Calculated properties

Compound & Symmetry & Case & Method & Result \\
\hline
L10 CoPt & P4/mmm & Mn substituting for Pt, 6.25% Mn & PBEsol+DMFT & largest lasting moment of a d shell in the paramagnet 3.657 μB; largest instantaneous moment of a d shell 3.808 μB \\
Hg8SeS3Te4 & C2 & - & Stillinger-Weber (force field) & volume 29.5 Å³ per atom \\
EuPd₃ & - & slab cut parallel to the (111) plane, ~7 Å thick, outermost Eu replaced by Sc & r2SCAN & density of states within about 0.2 eV of the Fermi level 0.959 states/eV per atom; spin polarisation near the Fermi level 54.23 %; largest spin moment on one atom 6.497 μB \\
InGa₂As₃ & #157 & - & HSE06 & calculated widest gap near the Fermi level 0.690 eV; calculated gap between filled and empty levels 0.690 eV \\